Simulation summary

Compound  Functional  Remark  Longest Al-Cl bond length within the adsorbate [Å]
Al(CH3)2Cl2 on Al/Ir-terminated IrAl(110)  rev-vdW-DF2  some starts fell apart, so it may be short-lived  2.39